Computed values

[r²SCAN] Sn4(C2O4)(PO4)2 in P21/c: minimum carbon–oxygen bond distance d_min = 1.25 Å, minimum phosphorus–oxygen bond distance d_min = 1.53 Å, minimum tin–oxygen bond distance d_min = 2.08 Å
[r²SCAN] Pr6Pd13Cd4 in Im-3m: minimum palladium–cadmium bond distance d_min = 2.76 Å, minimum praseodymium–palladium bond distance d_min = 2.96 Å
[r²SCAN] ZrMoO5 in C2/c: minimum molybdenum–oxygen bond distance d_min = 1.76 Å, minimum zirconium–oxygen bond distance d_min = 1.99 Å
[r²SCAN] V2Fe3Ge2 in R3m: minimum vanadium–iron bond distance d_min = 2.35 Å, minimum iron–germanium bond distance d_min = 2.36 Å
[r²SCAN+rVV10] P2TeSe6 in R3: minimum phosphorus–selenium bond distance d_min = 2.19 Å, minimum tellurium–selenium bond distance d_min = 2.82 Å
[r²SCAN+U] SmCrTeO6 in P-31c: minimum tellurium–oxygen bond distance d_min = 1.93 Å, minimum chromium–oxygen bond distance d_min = 1.99 Å, minimum samarium–oxygen bond distance d_min = 2.36 Å
[r²SCAN] Ho2Ti2O7 in Fd-3m: minimum titanium–oxygen bond distance d_min = 1.95 Å, minimum holmium–oxygen bond distance d_min = 2.18 Å
[r²SCAN] Ag4CdSi2S7 in Cc: minimum silicon–sulfur bond distance d_min = 2.09 Å, minimum silver–sulfur bond distance d_min = 2.47 Å, minimum cadmium–sulfur bond distance d_min = 2.53 Å
[r²SCAN+U] KCoO2 in P4/nmm: minimum cobalt–oxygen bond distance d_min = 1.73 Å, minimum potassium–oxygen bond distance d_min = 2.70 Å
[r²SCAN+U] Sr3MnTi2O9 in P-3m1: minimum manganese–oxygen bond distance d_min = 1.90 Å, minimum titanium–oxygen bond distance d_min = 1.95 Å, minimum strontium–oxygen bond distance d_min = 2.72 Å
[r²SCAN] NaEuS2 in R-3m: minimum europium–sulfur bond distance d_min = 2.81 Å, minimum sodium–sulfur bond distance d_min = 2.95 Å
[r²SCAN] TlBe2(BO3)F2 in R32: minimum boron–oxygen bond distance d_min = 1.37 Å, minimum beryllium–fluorine bond distance d_min = 1.53 Å, minimum thallium–fluorine bond distance d_min = 2.82 Å
[r²SCAN] Ba4Sn3O10 in I4/mmm: minimum tin–oxygen bond distance d_min = 2.06 Å, minimum barium–oxygen bond distance d_min = 2.66 Å
[r²SCAN] V2S3 in P-1: minimum vanadium–sulfur bond distance d_min = 2.35 Å
[r²SCAN] SmZn3P3 in P63/mmc: minimum zinc–phosphorus bond distance d_min = 2.31 Å, minimum samarium–phosphorus bond distance d_min = 2.89 Å
[r²SCAN] InS in Pnnm: minimum indium–sulfur bond distance d_min = 2.53 Å
[r²SCAN] Pb3Zr2TiO9 in Cm: minimum titanium–oxygen bond distance d_min = 1.77 Å, minimum zirconium–oxygen bond distance d_min = 2.01 Å, minimum lead–oxygen bond distance d_min = 2.38 Å
[r²SCAN] LaTaO4 in P2/c: minimum tantalum–oxygen bond distance d_min = 1.87 Å, minimum lanthanum–oxygen bond distance d_min = 2.42 Å
[r²SCAN] Ca(NH2)2 in P21/c: minimum nitrogen–hydrogen bond distance d_min = 1.02 Å, minimum calcium–nitrogen bond distance d_min = 2.45 Å
[r²SCAN+rVV10] PbHfS3 in Pnma: minimum hafnium–sulfur bond distance d_min = 2.49 Å, minimum lead–sulfur bond distance d_min = 2.74 Å
[r²SCAN+rVV10] ordered Mg0.5Hg0.5Se in Cm: minimum magnesium–selenium bond distance d_min = 2.56 Å, minimum mercury–selenium bond distance d_min = 2.66 Å
[r²SCAN] MoPt2 in Immm: shortest Pt–Pt distance = 2.71 Å, shortest Mo–Mo distance = 2.76 Å
[r²SCAN] YBi(BO3)2 in R-3: minimum boron–oxygen bond distance d_min = 1.38 Å, minimum yttrium–oxygen bond distance d_min = 2.27 Å, minimum bismuth–oxygen bond distance d_min = 2.39 Å
[r²SCAN] PbBiO(PO4) in P-1: minimum phosphorus–oxygen bond distance d_min = 1.54 Å, minimum bismuth–oxygen bond distance d_min = 2.11 Å, minimum lead–oxygen bond distance d_min = 2.44 Å
[r²SCAN+U] MnScInF6 in P312: minimum scandium–fluorine bond distance d_min = 2.03 Å, minimum manganese–fluorine bond distance d_min = 2.13 Å, minimum indium–fluorine bond distance d_min = 2.77 Å
[r²SCAN+rVV10] Ga2Te3 in Cc: minimum gallium–tellurium bond distance d_min = 2.55 Å
[r²SCAN+U] NdVO3 in P-1: minimum vanadium–oxygen bond distance d_min = 1.98 Å, minimum neodymium–oxygen bond distance d_min = 2.34 Å
[r²SCAN] Zn2CrN3 in Cmc21: minimum chromium–nitrogen bond distance d_min = 1.74 Å, minimum zinc–nitrogen bond distance d_min = 2.00 Å
[r²SCAN+rVV10] SiCl3 in C2/m: minimum silicon–chlorine bond distance d_min = 2.03 Å
[r²SCAN] BaGeV2O8 in C2/m: minimum vanadium–oxygen bond distance d_min = 1.66 Å, minimum germanium–oxygen bond distance d_min = 1.86 Å, minimum barium–oxygen bond distance d_min = 2.75 Å
[r²SCAN] Ba2CuGaS4 in P21/m: minimum gallium–sulfur bond distance d_min = 2.27 Å, minimum copper–sulfur bond distance d_min = 2.32 Å, minimum barium–sulfur bond distance d_min = 3.14 Å
[r²SCAN] Cs2MgH4 in I4/mmm: minimum magnesium–hydrogen bond distance d_min = 1.94 Å, minimum cesium–hydrogen bond distance d_min = 3.04 Å